NiCuAl in I4mm, neutral Cu vacancy, 27-atom cell by DFT-r2SCAN -> average outward relaxation of the first-neighbor shell around the defect -0.013 Å, maximum atomic displacement in the host lattice 0.501 Å
Ga4 Pt1 Sr2 Zn3 in P4̄m2, No. 115, V(Ga)⁰ defect (site 3 of 3), 30 atoms per supercell by DFT-r2SCAN -> average outward relaxation of the first-neighbor shell around the defect -0.222 Å, maximum atomic displacement in the host lattice 0.694 Å
Ti2SnPtS8 in P3m1, neutral S vacancy (site 1 of 8), 36-atom cell by r²SCAN+rVV10 -> average outward relaxation of the first-neighbor shell around the defect 0.343 Å, maximum atomic displacement in the host lattice 0.361 Å
Mg7CuO8 in P4/mmm, neutral Mg-on-Cu antisite, 64-atom cell by DFT-r2SCAN -> average outward relaxation of the first-neighbor shell around the defect -0.031 Å, maximum atomic displacement in the host lattice 0.071 Å
Ta3 V8 Zr1 in P3m1, No. 156, v(V)⁰ defect (site 1 of 4), 36 atoms per supercell by DFT-r2SCAN -> average outward relaxation of the first-neighbor shell around the defect -0.217 Å, maximum atomic displacement in the host lattice 0.247 Å
Ag5 Au1 Te8 in I4̄, No. 82, Au(Ag)⁰ defect (next to 4 Te), 28 atoms per supercell by DFT-PBEsol -> average outward relaxation of the first-neighbor shell around the defect -0.054 Å, maximum atomic displacement in the host lattice 0.062 Å
Nb3 V1 in Fm3̄m, No. 225, v(Nb)⁰ defect (next to 8 Nb), 32 atoms per supercell by DFT-r2SCAN -> average outward relaxation of the first-neighbor shell around the defect -0.201 Å, maximum atomic displacement in the host lattice 0.201 Å
Co5 Nb1 Ni1 Ta1 in P4/mmm, No. 123, V(Co)⁰ defect (next to 8 Co and 4 Nb), 32 atoms per supercell by DFT-r2SCAN -> average outward relaxation of the first-neighbor shell around the defect -0.001 Å, maximum atomic displacement in the host lattice 0.013 Å
Cu2 O2 Sc1 Se2 Y1 in P4mm, No. 99, Cu(Se)⁰ defect (site 2 of 2), 32 atoms per supercell by DFT-r2SCAN -> average outward relaxation of the first-neighbor shell around the defect -0.087 Å, maximum atomic displacement in the host lattice 0.101 Å
Pb7 S3 Se4 in C2/m, No. 12, V(Pb)⁰ defect (next to 2 S and 4 Se), 28 atoms per supercell by DFT-r2SCAN -> average outward relaxation of the first-neighbor shell around the defect 0.098 Å, maximum atomic displacement in the host lattice 0.227 Å
Bi1 Mg1 O6 Rh2 in R3, No. 146, V(Rh)⁰ defect (site 1 of 2), 40 atoms per supercell by DFT-r2SCAN -> average outward relaxation of the first-neighbor shell around the defect 0.098 Å, maximum atomic displacement in the host lattice 0.257 Å
Al1 Ga3 La2 Pt4 in P4̄m2, No. 115, Pt(La)⁰ defect, 30 atoms per supercell by DFT-r2SCAN -> average outward relaxation of the first-neighbor shell around the defect -0.016 Å, maximum atomic displacement in the host lattice 0.085 Å